Calculated properties

Hf3ZrC2N2 (No. 187) by DFT-LDA → formation energy -1.61 eV per atom
WMoGa (No. 107) by DFT (PBEsol) → formation energy 0.01 eV per atom